DFT results

## barium hexafluorohafnate [R-3m, #166]
r2SCAN results
atomic volume: 15.4 Å³/atom

## LaPtGa2 [Cmcm, #63]
r2SCAN results
Pt–Ga nearest-neighbor distance: 2.49 Å
La–Pt nearest-neighbor distance: 3.31 Å

## GdYBr6 [C2, #5]
r2SCAN+rVV10 shifted to the HSE06 gap results
refractive index n for 589 nm light polarised normal to (001): 1.85
refractive index along the a axis at 589 nm: 1.88
nb(589 nm): 1.88

## Ba3Mn2ZrO9 [P63/mmc, #194]
r2SCAN+U results
formation energy relative to the convex hull: 1 meV per atom
density ρ: 6.27 g/cc

## Sc2RhSi3 [P63/mmc, #194]
r2SCAN results
average Sc Bader charge: 1.61 e
average Rh Bader charge: -1.63 e
average Si Bader charge: -0.53 e

## AgCrP2S6 [P2/c]
r2SCAN+rVV10 results
C44: 23.8 GPa
C55: 12.1 GPa
C66: 10.7 GPa
C15: 1.9 GPa
C25: -6.0 GPa
C35: -20.2 GPa

## Fe4Ge [I4/m, #87]
r2SCAN results
Fe 3d PDOS at EF (states/eV/Fe atom): 0.54
Ge 4s PDOS at EF (states/eV/Ge atom): 0.055
Ge 4p PDOS at EF (states/eV/Ge atom): 0.22

## AgCoSe4 [P2/m]
r2SCAN results
C44: 41.7 GPa
C55: 25.9 GPa
C66: 36.4 GPa
C15: 5.9 GPa
C25: -19.1 GPa
C35: -9.0 GPa

## LaZr2Ir2 [I4/mmm]
r2SCAN results
D(EF) with spin-orbit interaction: 0.74 per eV per atom
cohesive energy Ec including the spin-orbit interaction: 6.42 eV/atom

## Sc2FeB6 [Pbam, #55]
r2SCAN results
⟨V_Bader⟩(Sc): 9.0 Å³
⟨V_Bader⟩(Fe): 10.0 Å³
⟨V_Bader⟩(B): 8.8 Å³

## Li2PdTeO6 [Pnn2, #34]
r2SCAN results
electron m* (∥ c): 1.5 m₀
electron effective mass along the b axis: 12 m₀
me*[100]: 15 m₀

## C18H15ClN2O2S [P-1, #2]
r2SCAN+rVV10 results
C–H nearest-neighbor distance: 1.08 Å
C–N nearest-neighbor distance: 1.33 Å
nearest-neighbour spacing d(C–C): 1.38 Å
O–S nearest-neighbor distance: 1.45 Å
C–Cl nearest-neighbor distance: 1.74 Å